DFT results

At the DFT (r2SCAN) level, CaCuAs (space group P63/mmc) (remark: doubtful: it includes the strain energy of another functional's geometry) shows a ΔEf of -0.94 eV atom⁻¹.

According to r²SCAN+rVV10, AlCr₂V₃ (space group P4/mmm) has a ΔEf of -0.07 eV atom⁻¹.

According to DFT (r2SCAN), Re₂Zr₂STe₇ (space group P3m1) (remark: doubtful: it includes the strain energy of another functional's geometry) has a ΔEf of -0.47 eV atom⁻¹.

At the PBEsol+D3(BJ) level, MgCaLi₂I₆ (space group R3) shows a ΔEf of -1.64 eV atom⁻¹.

According to r²SCAN+rVV10, Zn3Al2S5Se (space group R3) (remark: doubtful: it includes the strain energy of another functional's geometry) has a ΔEf of -1.10 eV atom⁻¹.

At the SOGGA11 level, SnGe₂SSe₂ (space group P3m1) shows a ΔEf of -0.23 eV atom⁻¹.

At the DFT (r2SCAN) level, CoMo (space group Pnma) shows a ΔEf of 0.24 eV atom⁻¹.

When TiTe2 (P-3m1) is measured, the formation enthalpy is -50.9 kcal/mol. According to r²SCAN+rVV10, TiTe₂ (space group P6₃mc) has a ΔEf of -0.83 eV atom⁻¹.

At the rSCAN level, GaFeTi (space group I4mm) (remark: doubtful: it includes the strain energy of another functional's geometry) shows a ΔEf of -0.30 eV atom⁻¹.

According to hybrid DFT (HSE06), Zn₂Pd₅Mg (space group I4/mmm) has a ΔEf of -0.72 eV atom⁻¹.

At the SevenNet-l3i5 (machine-learned potential) level, PdPt (space group Pmmn) shows a ΔEf of -0.04 eV atom⁻¹.

According to optB88-vdW, MoTaN (space group P4/nmm) (remark: doubtful: it includes the strain energy of another functional's geometry) has a ΔEf of -1.04 eV atom⁻¹.

According to RPA@PBEsol, AlFe₂RuC (space group P4/mmm) (remark: doubtful: it includes the strain energy of another functional's geometry) has a ΔEf of -0.10 eV atom⁻¹.

According to DFT (r2SCAN), Sn₂Pb₂MgS₅ (space group R3m) has a ΔEf of -0.72 eV atom⁻¹.

At the SevenNet-l3i5 (machine-learned potential) level, Al₅PtCo₄ (space group P4/mmm) shows a ΔEf of -0.71 eV atom⁻¹.

According to WC, Zn₂PdMg₄ (space group R3̄m) (remark: doubtful: it includes the strain energy of another functional's geometry) has a ΔEf of -0.24 eV atom⁻¹.

According to PET-MAD-S 1.6 (machine-learned potential), CuLaF₄ (space group P4/mmm) has a ΔEf of -3.22 eV atom⁻¹.

According to WC, SnBa₂O₂S₂ (space group P2₁/m) (remark: doubtful: it includes the strain energy of another functional's geometry) has a ΔEf of -1.88 eV atom⁻¹.

According to WC, Cr₅MgS₈ (space group F4̄3m) (remark: doubtful: it includes the strain energy of another functional's geometry) has a ΔEf of -0.88 eV atom⁻¹.

According to vdW-DF2, C6H6GaIO2 (space group P-1) (remark: doubtful: it includes the strain energy of another functional's geometry) has a ΔEf of -0.40 eV atom⁻¹.

According to SG4, Ga₅ZnRu₄ (space group P4/mmm) has a ΔEf of -0.28 eV atom⁻¹.

At the DFT (r2SCAN) level, NiCuCo₁₀ (space group Cm) (remark: doubtful: it includes the strain energy of another functional's geometry) shows a ΔEf of 0.03 eV atom⁻¹.

According to DFT (PBEsol), Mg6FeCoC8 (space group P-1) has a ΔEf of 0.24 eV atom⁻¹.

At the DFT (PBEsol) level, SnIn₂Sr₃Ge (space group Imm2) shows a ΔEf of -0.56 eV atom⁻¹.

At the MACE-MPA-0 (machine-learned potential) level, AlFe₁₄Mn (space group Cmmm) shows a ΔEf of -0.03 eV atom⁻¹.

According to DFT (PBEsol), Sc2SbBi (space group R-3m) has a ΔEf of -0.86 eV atom⁻¹.

At the WC level, Cu₅Ni₂Ru (space group C2/m) (remark: doubtful: it includes the strain energy of another functional's geometry) shows a ΔEf of 0.14 eV atom⁻¹.

According to PET-MAD-S 1.6 (machine-learned potential), AlBNSb (space group P3m1) has a ΔEf of -0.09 eV atom⁻¹.

Experimentally, Bi2Se3 (R-3m) has a formation enthalpy of -145.5 kJ/mol (298.15 K). At the DFT (r2SCAN) level, Bi2Se3 (space group R-3m) shows a ΔEf of 0.09 eV atom⁻¹.

According to DFT (PBEsol), SnPb₄Se₅ (space group R3̄m) has a ΔEf of -0.52 eV atom⁻¹.

At the DFT (PBEsol) level, NbTa₂B₆ (space group R3̄m) shows a ΔEf of -0.74 eV atom⁻¹.

At the MS2 level, Cr2Ir2CoNi (space group Pm) (remark: doubtful: it includes the strain energy of another functional's geometry) shows a ΔEf of -0.03 eV atom⁻¹.